DFT results

crystal & symmetry & theory & result & measured \\
\hline
Mg3(SO4)2(OH)2 & C2/m & HSE06 & theoretical E_g^dir 7.84 eV; density ρ 2.74 g/cm^3; energy relative to the most stable decomposition products 12 meV per atom & - \\
sodium perchlorate (NaClO4) & F-43m & PBE0 & theoretical E_g^dir 7.07 eV; density ρ 2.03 g/cm^3; energy relative to the most stable decomposition products 221 meV per atom & NaClO4 (orthorhombic, Cmcm): density 2.48 g/cm³ (single crystal) \\
Ag3BiSe3 (silver bismuth selenide) & R3c & HSE06 & theoretical E_g^dir 1.68 eV & - \\
Pb2CdF6 & Immm & HSE06 & theoretical E_g^dir 5.50 eV & - \\